Simulation summary

rhombohedral LaO6ScY2 (#146) by MACE-MPA-0 (machine-learned potential) => C44 59.35 GPa, Hill-averaged Poisson ratio 0.298, longitudinal wave speed cL in a polycrystal 6.337 km s⁻¹, transverse wave speed cT in a polycrystalline solid 3.401 km s⁻¹, θD^el 462.4 K
trigonal HgMgTe3Zn (#156), -1.5% (0001) biaxial strain by LDA => computed energy band gap 0.5 eV
orthorhombic BC2N (#25), -0.75% (100) biaxial strain by GGA-PBE => lowest zone-center optical phonon frequency (negative if imaginary) 702.4 cm^-1, mean electronic dielectric constant ε∞ 5.721
tetragonal Al2NbNi4Ti (#123) by PET-OMat-S (machine-learned potential) => GH 53.03 GPa, Young's modulus (Voigt–Reuss–Hill average) 144.3 GPa, C11 261.1 GPa, C12 97.30 GPa, C13 155.2 GPa, C33 211.3 GPa